DD-PBE0 on HSE06 geometries predicts that a Ta substitutional on Hf in HfZrO4 [Pc] (polar orthorhombic phase, Hf and Zr in alternate (001) planes, charge -1, spin 1, about C1 symmetry, nucleus: Ta with 7 O at 2.11 to 2.30 Å, part of the defect and with the most spin) (remark: transition-metal guests' couplings missed their lab check; the orbital term is left out, and may be large; the isotropic part lacks core polarization) has an axial component b of the ¹⁸¹Ta hyperfine tensor (A∥ = A_iso + 2b) of 15.5 MHz.